{"formula": "W2OF8", "sg": "P2/c", "xc": "r²SCAN+U+rVV10", "shortest W–O bond length [Å]": 1.78, "shortest W–F bond length [Å]": 1.81}
{"formula": "Np3PaRb2O12", "sg": "P-1", "xc": "r²SCAN+U", "shortest Np–O bond length [Å]": 1.95, "shortest Pa–O bond length [Å]": 2.11, "shortest Rb–O bond length [Å]": 3.05}
{"formula": "Mg3O2H2F4", "sg": "Pnnm", "xc": "r²SCAN", "shortest O–H bond length [Å]": 0.96, "shortest Mg–F bond length [Å]": 1.99, "shortest Mg–O bond length [Å]": 2.00}
{"formula": "C12H16Cl2O2", "sg": "P21/c", "xc": "r²SCAN+rVV10", "shortest C–H bond length [Å]": 1.08, "shortest C–O bond length [Å]": 1.36, "shortest C–Cl bond length [Å]": 1.82}